Calculated properties

thermal ALD of CuAl2 on Al/Cu-terminated θ-CuAl2(101) from Cu(hfac)2, then Al(CH3)3, doses: 10 Pa for 2 s then 100 Pa for 10 s, with 5 s purges, hfac: hexafluoroacetylacetonate | a mean-field microkinetic model on optB88-vdW//rev-vdW-DF2 (worse than guessing on published processes) (remark: this model missed its lab check; the precursor already loosens a ligand as it lands; the model has no sink for the precursor's carbon, so any that stays limits growth; saturation is unsure, as dense layers rebuild the surface; no growth of CuAl2, with solid C favoured; that may be false, as this functional puts deposition too far uphill) | net Al growth per cycle (200 °C): 0.00 atoms/nm² | net Cu growth per cycle (200 °C): 0.00 atoms/nm²
hydroxylated monoclinic HfO2(-111), with 2.3 terminal OH, 2.3 bridging OH and 2.3 H2O per nm², one impact of a neutral 50 eV Ar atom, incident along the normal, on a line that passes 1.16 Å from H 0.2 Å above the top and 1.18 Å from O 0.3 Å below the top, slab at 0 K | r²SCAN (remark: not checked against measurements; a longer run might end differently; one trajectory, not a mean) | lasting energy change (of the relaxed slab and whatever left it, at rest, over the untouched slab and the free projectile): 1.06 eV
a-SiO2 (4.1 OH/nm²), Ti atom (in Br2Ti; bonded to 2 Br, and to 2 O of the surface) of the adsorbed product of the step O-H* + O-TiBr3* → (O)2TiBr2* + HBr (earlier: TiBr4 binds at O-H and loses Br as HBr), adsorbate coverage of 0.69 per nm² | HSE06 ΔSCF on r2SCAN+rVV10 geometries (remark: not checked against measurements; one small patch, and a learned potential made the glass; the surface is metastable, as it has a lower form; the product may have lower forms; less sure for a transition metal in a compound) | core-level Ti 2p3/2 binding-energy shift (relative to Ti bonded to 4 Br in gaseous TiBr4): -0.26 eV
AFE Pbca Hf0.5Zr0.5O2 containing substitutional C (3.12% of anion sites) and compensating O vacancies (3.12% of O sites), cell and ions relaxed to zero stress, single Hf16Zr16C2O60 SQS cell | LDA (remark: not checked against measurements) | energy relative to the polar Pca21 phase: -6.5 meV per formula unit